crystal, symmetry, case, functional, remark, result
orthorhombic Ru2CoAgAl6, "Amm2, #38", at 15 GPa, DFT (PBEsol), -, density of states within about 0.2 eV of the Fermi level 0.347 states/eV per atom
monoclinic Mg2Cd4Se4TeS, "Cm, #8", on the lattice of Mg2Zn4Se4TeS, hybrid DFT (HSE06), "doubtful: a control may not isolate what it is meant to, or may not be quite as described", calculated band gap 2.10 eV